First-principles data

formula & case & functional & remark & ε$_{opt}$(+2→+1) above the m-ZrO$_{2}$ VBM [eV] & relaxation energy after the vertical transition from charge +2 to +1 [eV] & ε$_{opt}$(+1→+2) above the m-ZrO$_{2}$ VBM [eV] & relaxation energy after the vertical transition from charge +1 to +2 [eV] & mass-weighted structural difference between the equilibrium geometries in charge states +2 and +1 [amu^½ Å] \\
\hline
V_O near the m-ZrO$_{2}$(001)/a-SiO$_{2}$ interface & in monoclinic ZrO$_{2}$, 5.9 Å from interface 1, at a 3-Zr coordinated site & HSE06 & one site in one model; this method missed its lab check & 4.64 & 1.07 & 2.40 & 1.17 & 2.8 \\